Calculated properties

When the third transition state in the aqueous cleavage of the Si-N bond of Si(NHSiH3)2(OH)-NHSiH3 (a cluster model of silicon nitride) by water (helped by H3PO4) (3 further explicit waters, etchant at 1 mol/L, associative path; at this point: Si-O forms) is calculated with B3LYP-D4/C-PCM, the Si-N bond distance (bond to the leaving group) is 1.877 Å, the imaginary-mode frequency ν_i (magnitude) is 59 cm-1, the forming Si–O bond distance is 2.853 Å and the angle of the bond being formed to the leaving-group bond is 164 degrees.